WC predicts that Ta6PdPt (Pm-3) (remark: doubtful: it includes the strain energy of another functional's geometry) has a mixing energy relative to Ta3Pt and Ta3Pd in the Pm-3n structure of -1.810 meV per atom.